clean monoclinic HfO2(-111) surface, surface Hf atom (bonded to 6 O, and to N of the adsorbate; 1.1 Å below the adsorbate-free surface's top heavy atom) beside intact adsorbed SiMe3(NHSiMe3), adsorbed at a surface density of 0.76 × 10¹⁴ per cm²
functional: PBEsol ΔSCF on r2SCAN+rVV10 geometries
remark: its lab check passed, but had no case like this; at best metastable, as a reacted form is lower; less sure for a transition metal in a compound
EB(Hf 4f7/2) − EB(substrate Hf 4f7/2): 0.14 eV